When the (110) surface of FeNi2 in I4/mmm (5.2 Å film) is calculated with WC (remark: doubtful: it includes the strain energy of another functional's geometry), the surface energy γ is 2.9 J/m^2.

We ran PBEsol+DMFT on Ti3Cu in #123 and found that its highest long-lived on-site d-electron moment in the paramagnetic (PM) phase is 0.176 Bohr magnetons, its maximum short-time (τ = 0) d-shell moment is 1.688 Bohr magnetons and its quasiparticle mass enhancement factor m*/m_b is 1.186.